We ran PBE0-D3(BJ)//ωB97X-D3(BJ) on the gas-phase dissociation SiHF2 → SiHF + F (remark: not checked against measurements) and found that its dissociation energy at 0 K is 5.23 eV.
When the reaction CF₃CH₂OH(g) → CF₃CH₂(g) + OH(g) (parent molecule: 2,2,2-trifluoroethanol) is calculated with PBE0-D3(BJ)//ωB97X-D3(BJ) (remark: not checked against measurements), the dissociation energy at 0 K is 3.91 eV.
We ran ωB97M-V//ωB97X-D3(BJ) on the gas-phase reaction Rh(allyl) → Rh + allyl (remark: not checked against measurements; a ground state's spin is unsure; an atom's spin-orbit lowering may be too small) and found that its dissociation energy at 0 K is 3.05 eV.
We ran PBE0-D3(BJ)//ωB97X-D3(BJ) on the gas-phase dissociation AlMe(AsH3) → AlMe + AsH3 (remark: not checked against measurements) and found that its dissociation energy at 0 K is 0.14 eV.